| Formula | Symmetry | Functional | Remark | Mixing energy relative to AlP and GaP in the P42/mnm structure [meV atom⁻¹] |
|---|---|---|---|---|
| AlGaP2 | Pmn21 | LDA (VWN) | doubtful: it includes the strain energy of another functional's geometry | 4.397 |